DFT results

According to LMBJ, pyrite-type platinum pernitride (+1.5% uniaxial strain parallel to [001]) has a calculated electronic band gap of 1.64 eV.
According to HSE06, ordered In0.6Al0.4P0.8Sb0.2 (space group Imm2, No. 44) (+0.8% uniaxial strain parallel to [100]) has a maximum first-shell bond length around indium of 2.754 Å and an average transverse strain of -0.215 %.
At the PET-OMAD-S (machine-learned potential) level, Nb2Zr2C3 (space group R3m) (remark: without LO-TO splitting) shows a top zone-centre optical mode of 641 cm-1.
According to HSE06, ordered Ba0.5Ca0.5S (space group R-3m, No. 166) has a calculated electronic band gap of 3.09 eV.
According to HSE06, CoNiAgIr (space group Pmm2, No. 25) has a lowest zone-center optical phonon frequency (negative if imaginary) of -65.73 cm-1.
According to r2SCAN, NiCu2Sn4 (space group C2/m) (-1% uniaxial strain along [001]) has a lowest zone-center optical phonon frequency (negative if imaginary) of 74.60 cm-1.
At the rVV10 level, ScInCl4Br2 (space group C2, No. 5) shows a volume of 28.0 Å³ per atom.
According to PBEsol, BeLiVO4 (space group I-4, No. 82) has a static εr of 7.5.
At the PBEsol level, YNi (space group Cmcm, No. 63) (remark: without LO-TO splitting) shows a top zone-centre optical mode of 187 cm-1.
At the r2SCAN+rVV10 level, cobalt(II) sulfide (space group F-43m, No. 216) shows a ΔHf of -0.36 eV per atom. In experiments on CoS (P63/mmc), the formation enthalpy is -20.2 kcal/mol (298 K).
According to optB88-vdW, Ge2PN3 (space group P21, No. 4) (remark: doubtful: it relaxed to a cell whose proportions differ from the given one's by over 8%) has a volume of 12.5 Å³ per atom.
At the HSE06 level, Pt3O8 (space group R-3, No. 148) shows a calculated electronic band gap of 0.00 eV.